Computed values

Hf2TiMoN4 [P4mm, No. 99], at 3 GPa / r²SCAN / electronic density of states near the Fermi level (within about 0.2 eV) 0.463 states/eV per atom
Cd4HgTe5 [Imm2, No. 44], +1.5% uniaxial strain along [100] / SevenNet-l3i5 (machine-learned potential) / atomic volume 36.7 A^3/atom
CsSnI2Br perovskite [P4/mmm], -1% uniaxial strain along [100] / PBEsol / lattice parameter c 5.755 angstrom / theoretical density 4.463 g cm⁻³ / average nearest-neighbour interatomic distance 3.221 angstrom / minimum first-shell distance around I 3.059 angstrom / first-shell I bond distance (max.) 3.093 angstrom / mean strain normal to the load axis 0.069 %
anatase hafnium(IV) oxide, +0.5% biaxial strain in the (001) plane / PBEsol / calculated band gap 4.33 eV; vs lab value: unstrained HfO2 (phase not stated): band gap 5.5 eV (approximate)
WMoTe4, ultrathin sheet, +1.2% biaxial strain in its plane / revTPSS / EA 3.80 eV
Pb5S2Se3 [R-3m, No. 166] / PBEsol (remark: doubtful) / electron band mass 0.12 m0
zinc-blende ZnSe [F-43m] / PBE / calculated smallest valence-to-conduction band gap at the same k-point 1.088 eV; vs lab value: band gap 2.82 eV
GeSi3O8 [Fmm2, No. 42] / PBE (remark: doubtful: it includes the strain energy of another functional's geometry) / formation energy per atom -2.35 eV per atom
MoCo2 [Fd-3m, No. 227] / PBE / theoretical density 9.739 g cm⁻³ / average nearest-neighbour interatomic distance 2.480 angstrom / unit-cell edge length a 6.632 angstrom / mean distance between the molybdenum site and the 16 closest atoms 2.780 angstrom
Mn6ZnAlC2 [P4/mmm, No. 123] / MACE-MPA-0 (machine-learned potential) / lowest optical-branch frequency at the BZ center (negative for an imaginary mode) 119.7 1/cm
Na2TaNbO6 [R3] / SevenNet-0 (machine-learned potential) / polycrystalline shear modulus in the Voigt-Reuss-Hill approximation 51.43 GPa / Hill Young's modulus E_H 133.7 GPa / elastic stiffness constant C11 199.2 GPa / elastic stiffness constant C12 70.43 GPa / elastic stiffness constant C13 69.26 GPa / elastic stiffness constant C33 184.6 GPa
Pb2SSe [P4/mmm, No. 123] / LDA / lowest optical-branch frequency at the BZ center (negative for an imaginary mode) 24.98 1/cm
In4Ga3P7 [R3m, No. 160] / PBE / electron band mass 0.06 m0
La2GeSiO7 [Cm, No. 8] / r²SCAN / electron band mass 0.55 m0
TaW3 [Ama2, No. 40] / PET-OMat-S (machine-learned potential) / polycrystalline shear modulus in the Voigt-Reuss-Hill approximation 101.7 GPa / Hill Young's modulus E_H 269.5 GPa
Ga3TeSe2 [Cm, No. 8], -3.6% biaxial strain in the (001) plane / PBE+D3(BJ) / unit-cell edge length a 15.70 angstrom / lattice constant b 3.748 angstrom / lattice parameter c 12.04 angstrom / theoretical density 5.516 g cm⁻³ / average nearest-neighbour interatomic distance 2.469 angstrom / minimum first-shell distance around Ga 2.411 angstrom
Co3Cu [Cmmm, No. 65] / LDA / electronic density of states near the Fermi level (within about 0.2 eV) 1.156 states/eV per atom / DOS spin polarization near E_F -67.68 % / largest single-site spin moment (m_max) 1.558 Bohr magnetons
Cs2PbSe3 [C2/m, No. 12], on the lattice of Cs2SnSe3 / PBE0 / calculated smallest valence-to-conduction band gap at the same k-point 2.550 eV
MgZnS2 [Cm, No. 8], +1.2% biaxial strain in the (001) plane / HSE06@PBE / calculated band gap 3.79 eV
NaLuZr2O6 [Fm-3m, No. 225] / MACE-MPA-0 (machine-learned potential) / atomic volume 14.1 A^3/atom
CdSnAsBi [R3m, No. 160] / PBE / formation energy per atom -0.04 eV per atom
AlB5N3As3 [C2] / PBE+D3(BJ) / atomic volume 15.8 A^3/atom
MnTaNbO6 [P42nm], on the lattice of MgTaNbO6 / SCAN / largest single-site spin moment (m_max) 4.392 Bohr magnetons
Ba2LaCu2VO8 [P4/mmm, No. 123] / PBE (remark: doubtful: it includes the strain energy of another functional's geometry) / formation energy per atom -2.28 eV per atom